Crystal  Symmetry  Method  Remark  Result
1T-zirconium(IV) telluride  -  r2SCAN, for the best-conducting or the mean polarisation  above a zero of ε1 at 0.53 eV that is too damped to count  energy of the first plasmon for the polarisation of highest conductivity or averaged over polarisations 17.30 eV
ScInSe<sub>3</sub>  Cmc2<sub>1</sub>  HSE06+D3  -  net magnetization 0.00 Bohr magnetons per atom
RbNbB2O6  Pmn21  hybrid DFT (HSE06)  -  theoretical band gap 4.81 eV
Pd<sub>5</sub>SnSe<sub>2</sub>  I4/mmm  r2SCAN+rVV10  -  ratio of the second-largest to the largest principal plasma energy 1; planar-surface α<sub>s</sub> 41 %; visible light transmittance of a film 10 nm thick 18 %; negative of the ratio of the real to the imaginary part of the permittivity at 633 nm 0.00; spectral reflectance at 633 nm 58 %; difference in %R between polarizations (λ = 633 nm) 5 points